Simulation summary

r²SCAN ΔSCF on r²SCAN+rVV10 geometries predicts that a C atom (in C4H12NSi; bonded to 3 H and C; one of 2 alike) of the adsorbed product of the step Si-H* + SiH2(NEt2)2 → Si-SiH2(NEt2)* + HNEt2 on H–Si(100)(2×1) with one Si–H bond per dimer atom (0.85 nm⁻² coverage) (remark: its lab check passed, but had no case like this; the product may have lower forms) has a core-level C 1s binding energy (from the vacuum level of the adsorbate-free surface, calibrated to one measured line) of 289.44 eV.
CCSD(T)//ωB97X-D3(BJ) predicts that vapor-phase GeF(OH)3 splitting into neutral GeF(OH)2 and OH fragments (remark: not checked against measurements) has a bond dissociation energy at 0 K of 4.59 eV.
B3LYP-D4/C-PCM predicts that aqueous Si-Si bond oxidation with H2O2 as the oxidant in the Si(GeH3)(SiH3)(OH)-SiH3 cluster used to model SiGe (3 additional explicit water molecules, 1 M etchant, stepwise oxidation) (remark: this method missed its lab check) has a Gibbs energy rise at 25 °C (between the two points that set ωB97M-V's barrier) of 100.2 kJ/mol.
r²SCAN-D4//ωB97X-D3(BJ) gives the gas-phase dissociative electron attachment e⁻ + CF2Br → CF2 + Br⁻ (remark: not checked against measurements) a thermochemical threshold energy at 0 K of -1.50 eV.
r²SCAN ΔSCF on r²SCAN+rVV10 geometries gives a Br atom (in Br3Hf; bonded to Hf) of reacted HfBr4 (split into Br3Hf (on Hf and O) and Br (on Hf)) on hydroxylated monoclinic HfO2(-111), with 2.3 terminal OH and 2.3 bridging OH per nm² (coverage 0.76 per nm²) (remark: not checked against measurements; other products may be lower) a core-level Br 3d5/2 binding-energy shift (relative to Br bonded to Hf in gaseous HfBr4) of -2.17 eV, an initial-state part of the Br 3d5/2 shift (relative to Br bonded to Hf in gaseous HfBr4) of -1.24 eV and a final-state (screening) part of the Br 3d5/2 shift (relative to Br bonded to Hf in gaseous HfBr4) of -0.93 eV.
r²SCAN with HSE06 band edges gives the W_i defect in sinoite (disilicon dinitride oxide) (remark: a lower state may be missing) a highest stable charge of 3 e and a lowest stable charge of -3 e.
r²SCAN+rVV10 gives clean NiAl(110) with adsorbed HCOOH (molecular adsorbate, areal density 1.08 nm⁻²) a deformation energy of the surface of 0.27 eV, a deformation energy of the adsorbate of 3.22 eV, an interaction energy of the deformed adsorbate and surface of -4.40 eV, a nonlocal dispersion term of the adsorption energy of -0.25 eV, a zero-point energy change on adsorption of 0.01 eV and a highest harmonic wavenumber of the adsorbate of 3653 cm-1.
DFT-r2SCAN predicts that an O atom (bonded to 3 In and 1 Zn; 2.84 Å from the defect) at interstitial H (charge -1; as H on metal; nearest metals In at 1.8 Å, In at 2.0 Å, In at 3.0 Å, Ga at 3.0 Å and Zn at 3.2 Å) in amorphous phase of In-Ga-Zn-O with 2:1:2 cation stoichiometry (remark: not checked against measurements; a learned potential made the glass; usually not the lowest form at this charge; without the cell's charged background, about 0.2 eV higher per unit of positive charge; with the core hole its sign may differ) has an initial-state O 1s binding-energy shift (relative to its element's mean in the defect-free film) of -0.08 eV and an initial-state O 1s binding-energy shift (relative to the same atom without the defect) of -0.14 eV.
rev-vdW-DF2 predicts that Ni(cyclo[CCHCHCHCH])(CH2CHCH2) adsorbed on Si-terminated NiSi2(111) (remark: this method missed its lab check) has a formation energy (against Ni(s), CH4(g) and H2(g)) of 7.74 eV.
transition-state theory on r²SCAN-D4//PBE0-D3(BJ) predicts that the gas-phase reaction B(OEt)3 + H2S → B(OEt)2(SH) + EtOH (remark: not checked against measurements; the barrier from the reactants' complex may be much higher) has a log10 of the rate per molecule in s⁻¹ under 100 Pa of the co-reactant (200 °C) of -8.7, a log10 of the rate per molecule in s⁻¹ under 100 Pa of the co-reactant (300 °C) of -6.8 and a log10 of the rate per molecule in s⁻¹ under 100 Pa of the co-reactant (400 °C) of -5.4.
PBEsol on HSE06 geometries gives the F_O–H_i complex in α-quartz silica [P3_221] (charge +1, spin 1/2, about C1 symmetry, nucleus: F with 2 Si at 1.73 to 1.79 Å, part of the defect, 3.77 Å from the atom with the most spin) (remark: this charge is never the stable one; in a test radical the isotropic part was over 25% off the all-electron value) an isotropic ¹⁹F hyperfine coupling a of 9.40 MHz and an axial ¹⁹F hyperfine coupling b (A∥ = a + 2b) of 1.54 MHz.
DFT-r2SCAN predicts that interstitial H in a stack of amorphous HfO2 and amorphous SiO2 between TiN(001) electrodes with 1.7 more O per nm² (10.9 Å from the electrode's outer plane at interface 1 (with the amorphous HfO2) and 1.4 Å from the boundary between the oxides, in the amorphous HfO2, 8.6×10¹³ per cm²) (remark: one site in one model; includes a wider rearrangement of the stack; only one void was searched; not checked against measurements) has a formation energy at the electrode's Fermi level (against H2 molecules) of 0.52 eV.
r²SCAN-D4/SMD//B3LYP-D4 with 12 explicit outer waters predicts that the reaction [Hf(OH)4(H2O)2] + H4SiO4 ⇌ [Hf(H3SiO4)(OH)3(H2O)2] + H2O in aqueous solution (ligand, in any protonation state: silicate) (remark: not checked against measurements, and ωB97M-V/SMD's mean absolute error on binding constants is 1.8 log units) has a log10 of the equilibrium constant at 25 °C of 3.4.
DFT-HSE06 gives the V_Zn defect in wurtzite zinc oxide [P6_3mc] (charge 0, spin 1, about Cs symmetry, nucleus: O with 3 Zn at 2.00 to 2.01 Å, with the most spin, mean of 2 alike) a principal ¹⁷O hyperfine value (smallest in size) of 34.8 MHz, a principal ¹⁷O hyperfine value (middle in size) of 34.9 MHz, a principal ¹⁷O hyperfine value (largest in size) of -152 MHz and a core-polarization part of the isotropic ¹⁷O hyperfine coupling of 53.6 MHz.
DD-PBE0 on HSE06 geometries gives the F_C–N_C complex in 4H-silicon carbide (4H polytype, charge +1, spin 1/2, on the hexagonal site of C and the quasi-cubic site of C, about C1 symmetry, nucleus: C with 4 Si at 1.86 to 1.90 Å, 1.86 Å from the atom with the most spin) (remark: this charge is never the stable one) an isotropic ¹³C hyperfine coupling a of 31.0 MHz, an axial ¹³C hyperfine coupling b (A∥ = a + 2b) of 4.18 MHz and a net spin on the atom (in its Voronoi cell) of 0.054 electrons.
DFT-r2SCAN gives ruthenium [P6_3/mmc] ([0001] tensile test under a steady hydrostatic tensile preload of 2 GPa, otherwise free to deform, stress and strain zeroed after preloading) (remark: past the first instability in r2SCAN) a transverse strain (perpendicular to the load and to [2-1-10], at 22.5% tensile strain) of -3.6 %.